First-principles data

r2SCAN+rVV10 run on antipolar orthorhombic (Pbca) Hf0.5Zr0.5O2 with Er on 6.25% of the cation sites and compensating vacancies on 1.56% of the O sites, clamped to the polar phase's (111) plane at -2% biaxial strain, in its own lowest orientation, one quasi-random Hf15Zr15Er2O63 cell finished: average Bader charge of Er = 2.19 e, average Bader charge of Hf = 2.72 e, average Bader charge of Zr = 2.68 e, average Bader charge of O = -1.36 e